Simulation summary

Formula, Symmetry, Theory, Remark, Alloy formation enthalpy from the F-43m parent compounds SiGe and SnGe [meV per atom]
SnSi3Ge4, P-43m, r²SCAN, doubtful: it includes the strain energy of another functional's geometry, 39.35